Relaxed structures from a DFT study of interstitial O near the interface of Al2SiO5 on GaN(0001)

They can include metastable forms and reference structures, such as a clean host or a free molecule. Learned potentials proposed many of the starting structures, and made any amorphous part.

A periodic cell (Al60Ga150H8N150O153Si30, charge -1, net moment 1 μB), relaxed in HSE06:
551
Lattice="11.037 11.47 0 -11.92 11.47 0 0.5053 -0.5656 23.5528" pbc="T T T"
N -6.483 6.272 0.015
N -4.225 8.587 0.004
N -10.456 10.111 0.047
N 1.021 10.148 0.039
N -8.295 12.366 0.035
N 0.505 1.644 0.078
N 2.716 3.952 0.102
N -3.366 5.543 0.134
N -1.189 7.818 0.089
N 7.232 8.591 0.063
N -2.053 10.874 0.082
N 9.403 10.863 0.098
N 0.123 13.173 0.058
N 2.283 15.448 0.132
N -3.872 17.036 0.136
N -1.645 19.334 0.096
N 3.206 12.419 0.231
Ga -3.417 12.218 0.447
Ga 3.641 7.537 0.534
Ga -5.627 9.8 0.524
Ga 8.052 12.179 0.523
Ga -6.487 12.932 0.464
Ga 5.024 12.994 0.455
Ga -4.324 15.192 0.531
Ga 3.181 18.968 0.514
Ga -3.859 3.734 0.585
Ga 1.444 5.287 0.644
Ga -1.575 5.984 0.646
Ga -4.767 6.814 0.633
Ga 5.86 9.833 0.561
Ga -8.637 10.529 0.591
Ga 2.834 10.549 0.585
Ga -1.231 14.477 0.589
Ga -7.39 15.973 0.591
Ga 4.09 16.006 0.62
Ga 0.929 16.752 0.632
Ga -5.238 18.287 0.646
Ga -0.74 2.985 0.685
Ga 0.593 8.34 0.656
Ga -2.53 9.087 0.695
Ga -11.78 11.356 0.724
Ga -0.292 11.422 0.696
Ga -9.632 13.642 0.698
Ga 1.831 13.7 0.735
Ga -2.073 17.484 0.652
Ga 0.151 19.779 0.671
Ga -2.992 20.551 0.743
N -3.864 3.734 2.541
N 3.623 7.567 2.534
N -5.62 9.868 2.502
N 5.854 9.884 2.528
N -3.435 12.152 2.459
N 8.046 12.153 2.498
N -6.5 12.896 2.461
N 4.987 12.93 2.464
N -4.313 15.207 2.524
N 3.177 19.019 2.533
N -0.764 2.972 2.622
N 1.445 5.292 2.594
N -1.631 6.031 2.598
N -4.74 6.811 2.594
N 0.573 8.339 2.59
N -2.522 9.1 2.619
N -8.706 10.607 2.555
N 2.773 10.619 2.559
N -11.808 11.369 2.643
N -0.325 11.39 2.622
N -9.605 13.652 2.622
N -1.216 14.444 2.575
N -7.398 15.964 2.564
N 4.088 15.964 2.581
N 0.986 16.754 2.592
N -2.095 17.515 2.607
N -5.201 18.283 2.605
N 0.125 19.798 2.605
N 1.871 13.675 2.656
N -2.973 20.57 2.657
Ga -5.181 11.644 3.148
Ga -6.069 14.686 3.149
Ga -2.548 2.462 3.189
Ga 2.768 3.99 3.199
Ga -0.314 4.763 3.232
Ga -3.419 5.529 3.191
Ga -6.522 6.295 3.174
Ga 4.947 6.285 3.179
Ga 1.894 7.066 3.233
Ga -1.196 7.822 3.227
Ga -4.309 8.597 3.198
Ga 7.157 8.592 3.215
Ga -7.384 9.325 3.163
Ga 4.091 9.34 3.18
Ga -10.457 10.105 3.24
Ga 1.012 10.125 3.231
Ga -2.113 10.903 3.199
Ga 9.367 10.892 3.236
Ga 6.287 11.656 3.171
Ga -8.248 12.381 3.188
Ga 3.225 12.401 3.191
Ga 0.092 13.18 3.25
Ga -2.995 13.933 3.15
Ga 5.408 14.701 3.184
Ga 2.318 15.48 3.214
Ga -0.778 16.225 3.212
Ga -3.878 16.988 3.187
Ga 1.448 18.522 3.233
Ga -1.642 19.286 3.247
Ga 0.555 1.687 3.259
N -2.544 2.462 5.141
N -3.423 5.524 5.149
N -6.525 6.291 5.136
N 4.948 6.29 5.14
N -7.396 9.346 5.135
N 4.079 9.353 5.144
N -5.188 11.646 5.119
N 6.284 11.653 5.135
N -2.987 13.929 5.122
N -6.08 14.693 5.117
N 5.401 14.699 5.137
N 0.553 1.69 5.202
N 2.752 3.985 5.158
N -0.323 4.758 5.174
N 1.876 7.064 5.179
N -1.203 7.832 5.175
N -4.312 8.595 5.153
N 7.158 8.597 5.167
N -10.479 10.119 5.188
N 0.997 10.125 5.181
N -2.102 10.889 5.155
N 9.374 10.891 5.179
N -8.274 12.395 5.151
N 3.204 12.402 5.155
N 0.105 13.166 5.2
N 2.31 15.463 5.17
N -0.773 16.226 5.165
N -3.873 16.993 5.151
N 1.432 18.53 5.182
N -1.648 19.302 5.192
Ga 0.106 -0.094 5.831
Ga 2.328 2.203 5.81
Ga -0.778 2.973 5.789
Ga -3.872 3.736 5.771
Ga 4.522 4.503 5.766
Ga 1.446 5.271 5.795
Ga -1.652 6.039 5.773
Ga -4.765 6.803 5.764
Ga 6.711 6.8 5.77
Ga -7.832 7.567 5.793
Ga 3.649 7.571 5.798
Ga 0.563 8.346 5.82
Ga -2.546 9.105 5.787
Ga 8.926 9.101 5.799
Ga -5.642 9.866 5.781
Ga 5.832 9.868 5.796
Ga -8.709 10.616 5.814
Ga 2.763 10.622 5.818
Ga -0.342 11.383 5.825
Ga -3.426 12.158 5.78
Ga 8.048 12.159 5.796
Ga -6.514 12.919 5.769
Ga 4.957 12.924 5.787
Ga 1.877 13.679 5.811
Ga -1.23 14.445 5.786
Ga -4.315 15.198 5.756
Ga 4.075 15.983 5.778
Ga 0.991 16.741 5.799
Ga -2.1 17.503 5.773
Ga 0.121 19.81 5.827
N -0.777 2.975 7.738
N -3.878 3.731 7.723
N 4.508 4.51 7.721
N 1.443 5.277 7.741
N -1.646 6.039 7.715
N -4.778 6.797 7.716
N 6.704 6.804 7.723
N -7.839 7.566 7.74
N 3.646 7.572 7.744
N -2.549 9.095 7.744
N -5.653 9.87 7.738
N -3.416 12.156 7.736
N 8.053 12.16 7.744
N -6.531 12.93 7.72
N 4.94 12.932 7.734
N -1.225 14.446 7.738
N -4.316 15.197 7.714
N 4.058 15.982 7.729
N 0.992 16.747 7.746
N -2.091 17.508 7.717
N 0.09 -0.093 7.792
N 2.314 2.201 7.781
N 0.57 8.362 7.773
N 8.924 9.101 7.751
N 5.822 9.873 7.751
N -8.726 10.618 7.78
N 2.749 10.618 7.784
N -0.355 11.377 7.792
N 1.864 13.674 7.786
N 0.125 19.832 7.779
Ga -0.322 4.76 8.345
Ga -3.428 5.534 8.296
Ga -5.195 11.668 8.337
Ga -3.872 16.999 8.297
Ga 0.531 1.696 8.39
Ga -2.539 2.474 8.37
Ga 2.758 4.004 8.387
Ga -6.544 6.283 8.397
Ga 4.942 6.282 8.39
Ga 1.89 7.063 8.383
Ga -1.202 7.827 8.351
Ga -4.327 8.581 8.351
Ga 7.152 8.587 8.369
Ga -7.41 9.328 8.425
Ga 4.067 9.334 8.44
Ga -2.129 10.867 8.425
Ga 9.35 10.873 8.421
Ga 6.275 11.669 8.351
Ga -8.268 12.391 8.41
Ga 3.197 12.392 8.416
Ga 0.079 13.17 8.395
Ga -2.983 13.941 8.377
Ga -6.093 14.716 8.357
Ga 5.376 14.721 8.364
Ga 2.306 15.478 8.399
Ga -0.77 16.229 8.355
Ga 1.442 18.531 8.391
Ga -1.651 19.297 8.35
Ga -10.485 10.142 8.464
Ga 0.99 10.144 8.467
N -3.411 5.542 10.22
N -3.858 17.013 10.222
N -2.527 2.494 10.329
N -0.31 4.755 10.293
N 4.929 6.261 10.344
N 1.891 7.06 10.314
N -1.17 7.81 10.288
N -4.349 8.563 10.293
N 7.136 8.581 10.316
N -5.198 11.7 10.259
N 6.268 11.703 10.274
N -2.971 13.957 10.341
N -6.106 14.736 10.306
N 5.36 14.74 10.311
N -0.76 16.227 10.302
N 1.434 18.533 10.324
N -1.63 19.288 10.281
N 0.51 1.695 10.354
N 2.739 4.005 10.357
N -7.416 9.299 10.381
N 4.063 9.308 10.4
N -2.171 10.845 10.412
N 9.306 10.872 10.394
N -8.267 12.388 10.383
N 3.193 12.383 10.386
N 0.054 13.168 10.362
N 2.285 15.481 10.37
N 4.473 17.73 10.354
N -10.502 10.185 10.47
N 0.972 10.18 10.473
Ga -3.888 3.787 10.84
Ga -1.652 6.035 10.828
Ga -2.099 17.514 10.828
Ga 2.295 2.203 10.885
Ga 1.43 5.305 10.942
Ga -4.777 6.767 10.865
Ga 6.71 6.778 10.866
Ga 0.579 8.334 10.934
Ga -5.64 9.888 10.885
Ga 5.838 9.897 10.921
Ga -6.498 12.937 10.943
Ga 4.955 12.94 10.94
Ga 1.84 13.675 10.888
Ga -4.324 15.261 10.859
Ga 0.116 19.809 10.928
Ga -0.773 3.007 10.965
Ga 4.499 4.509 11.034
Ga -2.577 9.001 10.986
Ga 8.913 9.032 10.997
Ga 11.04 11.412 11.042
Ga -3.474 12.179 10.979
Ga 7.996 12.195 10.963
Ga -1.223 14.486 10.992
Ga 0.972 16.782 10.973
Ga 3.631 7.52 11.105
Ga -8.668 10.595 11.114
Ga 2.797 10.594 11.138
Ga -0.437 11.411 11.053
Ga 4.043 15.98 11.058
Ga 3.173 18.993 11.114
H -2.506 8.533 12.451
H -2.842 20.204 12.49
O -4.702 6.308 12.63
O -5.487 10.4 12.584
O 5.936 10.403 12.63
O -5.12 17.862 12.648
O 2.25 2.066 12.747
O -3.918 3.792 12.686
O -1.702 5.638 12.662
O 0.981 8.26 12.732
O 1.792 13.537 12.745
O -4.347 15.295 12.708
O -2.163 17.158 12.662
O 0.417 19.739 12.736
O 1.168 5.472 12.839
O -3.536 12.546 12.849
O 7.883 12.56 12.832
O -6.424 13.295 12.806
O 4.994 13.294 12.798
O -0.413 0.381 12.897
O -0.353 3.155 12.864
O 4.158 4.155 12.903
O 3.565 7.051 12.877
O -8.205 10.455 12.889
O 3.171 10.451 12.934
O -0.833 11.85 12.905
O -0.817 14.656 12.899
O 3.678 15.626 12.931
O 0.689 16.965 12.863
O 3.062 18.547 12.891
Al -4.762 13.727 13.444
Al 6.645 13.722 13.431
Al 0.619 1.767 13.51
Al -0.348 4.829 13.462
Al -3.302 5.376 13.462
Al 0.169 13.259 13.523
Al -0.837 16.345 13.511
Al -3.754 16.931 13.476
Al -8.027 13.702 13.582
Al 3.407 13.698 13.604
Al 2.173 6.615 13.791
Al 1.679 18.115 13.828
O -3.334 10.049 13.933
Al -2.399 11.616 13.916
Al 9.038 11.67 13.891
Si -5.019 10.047 14.045
O 8.089 10.115 14.007
Si 6.398 10.092 14.108
Al -5.162 6.979 14.219
Al 6.321 7.065 14.24
Si 0.546 8.806 14.183
Si 0.082 20.353 14.182
Si 4.299 4.752 14.437
O -1.003 8.802 14.42
Si -8.614 10.811 14.39
Si 2.794 10.809 14.445
O -3.381 6.942 14.516
O -5.544 8.599 14.485
O -10.161 10.258 14.463
Si 3.773 16.223 14.468
O -3.833 18.578 14.547
O 5.861 8.654 14.573
O 1.274 10.186 14.593
O -1.445 20.406 14.559
Al -2.669 8.539 14.704
O -8.407 12.376 14.661
O 3.056 12.37 14.692
O -2.711 4.418 14.828
O 5.561 5.613 14.827
Al 8.802 8.675 14.876
O -3.176 16.052 14.866
O 5.052 17.062 14.851
O 1.166 7.503 15.032
O 2.952 5.462 15.087
O -4.629 13.782 15.119
O 6.588 13.883 15.106
O -7.737 14.699 15.103
O 3.615 14.707 15.144
O 2.432 16.943 15.113
O 0.733 19.091 15.06
O 0.789 1.711 15.176
O -0.309 5.258 15.23
O -5.406 11.103 15.166
O 5.972 11.151 15.219
O 0.414 13.151 15.166
O -0.801 16.917 15.233
O -2.168 12.001 15.55
O 9.215 12.286 15.455
O -7.922 10.279 15.845
O 3.461 10.29 15.916
Si -1.725 4.737 15.988
Si -2.226 16.46 16.043
O -3.061 8.969 16.291
Al 0.084 6.764 16.376
O 8.444 9.287 16.419
Al -0.384 18.373 16.405
Al 1.175 0.973 16.624
Al -6.287 11.019 16.641
Si -5.039 13.821 16.625
Si 6.216 13.883 16.619
Al 5.067 11.079 16.687
Al 0.528 12.491 16.711
Al -8.039 13.807 16.687
Al 3.235 13.795 16.701
O -1.384 3.373 16.842
O -6.443 12.919 16.828
O -1.843 6.074 16.916
O -10.636 10.71 16.945
O 4.862 12.946 16.895
O -2.341 17.883 16.863
O 1.689 3.554 16.979
Al 2.739 5.01 16.969
Al 9.054 12.889 17.015
O -1.921 15.266 17.027
Al 2.166 16.466 17.012
O 1.07 15.072 17.111
O -0.38 8.213 17.201
O 0.612 10.739 17.166
Al -2.355 12.347 17.195
O -5.234 15.273 17.239
O -9.101 12.524 17.291
O 2.22 12.499 17.326
O 6.067 15.307 17.307
O 1.405 6.189 17.405
Al -8.799 10.678 17.402
Al 2.497 10.661 17.448
O 0.954 17.752 17.392
O -0.77 19.785 17.359
O -3.994 12.982 17.625
O 7.334 13.11 17.568
Al 0.194 3.292 17.731
O 4.047 3.849 17.673
O 3.799 6.565 17.691
O -4.837 6.731 17.699
O 6.596 6.859 17.679
Si -3.479 9.453 17.697
O -5.051 9.958 17.707
O 3.391 18.028 17.699
O -0.786 13.05 17.773
O 3.452 15.269 17.753
O -0.141 1.44 17.892
Si 8.079 9.789 17.853
O 6.451 10.222 17.858
Al -0.464 14.845 17.88
Si 0.215 9.409 18.04
Si -0.023 20.997 17.995
Al -3.117 6.602 18.171
O 1.875 9.044 18.225
O -9.45 9.091 18.223
O -7.259 10.806 18.227
O -2.639 10.816 18.22
O 8.932 11.234 18.206
Al -3.595 18.336 18.16
O 4.083 10.778 18.268
Al 1.944 18.811 18.449
Si -6.216 6.836 18.51
Si 5.231 6.843 18.502
Al 2.331 7.323 18.451
Al -6.326 15.498 18.573
Al 4.983 15.476 18.649
O -3.093 8.301 18.776
O 8.35 8.533 18.835
O -0.14 4.16 19.183
Al 5.292 9.927 19.185
Al -6.072 9.998 19.223
Al 10.297 11.692 19.249
O -3.271 16.942 19.203
O -0.665 21.753 19.232
O -2.647 5.265 19.252
O -6.57 8.239 19.282
O 4.836 8.226 19.287
O -2.226 2.547 19.361
O -0.57 9.763 19.367
O -0.756 15.748 19.398
O 5.35 5.542 19.514
Al -4.327 13.2 19.489
Al 7.165 13.284 19.46
O 4.906 17.006 19.531
O -5.745 14.23 19.631
O -2.814 14.174 19.584
Si -1.687 4.085 19.676
O 5.708 14.265 19.784
Si -2.376 15.758 19.766
Al -2.041 10.49 19.93
O -4.796 11.48 19.908
O 1.606 18.339 20.026
O 2.063 6.963 20.074
O 6.885 11.688 20.138
H 2.825 12.715 20.68
O -0.76 0.917 20.934
O -2.051 11.876 20.939
O 5.428 10.014 20.995
O -3.391 9.693 21.103
O -6.045 9.93 21.073
O 2.292 13.316 21.203
O 1.445 2.552 21.331
O -1.295 3.801 21.297
O 2.365 4.702 21.322
O -2.061 7.263 21.303
O 6.342 7.476 21.34
O -8.534 9.024 21.333
O 2.956 9.169 21.338
O 1.037 11.008 21.258
O -10.116 11.095 21.33
O -0.408 13.89 21.343
O 1.635 16.011 21.322
O -2.506 18.764 21.318
O -5.214 7.397 21.361
O 8.088 9.784 21.399
Si -4.653 10.77 21.415
O -4.314 13.384 21.376
Al -2.311 13.576 21.442
O 7.384 13.718 21.355
O -7.314 13.982 21.444
O -2.179 15.642 21.406
O -4.382 4.74 21.492
Al -5.903 5.714 21.514
Al 5.641 5.862 21.516
O 0.334 5.983 21.512
Si 2.398 6.33 21.509
O 4.032 6.695 21.516
Al -6.888 8.329 21.502
Al 4.602 8.445 21.524
O 0.291 8.545 21.52
Si 6.838 10.767 21.47
Si -5.688 14.347 21.522
Si 6.046 14.724 21.539
O 4.425 15.31 21.488
Al -0.31 15.713 21.512
O -5.315 15.91 21.5
O -0.095 17.562 21.546
Si 1.817 17.697 21.487
O 3.499 18.019 21.528
O -0.208 20.153 21.47
Al -1.939 2.154 21.628
Al 0.505 4.197 21.598
Al -3.602 7.967 21.666
Al 7.931 8.08 21.714
Al 0.662 12.599 21.741
Al 0.874 0.971 21.775
Al 3.082 3.177 21.811
Si -9.923 9.58 21.824
Si 1.503 9.586 21.816
Si -0.588 7.253 21.895
Al 2.825 14.874 21.857
Si -1.039 18.83 21.901
H 9.897 10.209 22.634
H -1.502 10.311 22.618
H -7.855 11.812 22.57
H -2.964 4.988 22.666
H -3.317 16.444 22.666
N -4.666 11.054 23.186
N 6.777 11.128 23.241
N 2.319 6.519 23.383
N -2.449 13.419 23.431
N -5.597 14.145 23.446
N 5.91 14.214 23.371
N 1.85 17.945 23.395
N -1.968 1.919 23.496
N 0.241 4.148 23.542
N 5.465 5.715 23.544
N -6.852 8.699 23.483
N 4.643 8.747 23.48
N -0.28 15.672 23.532
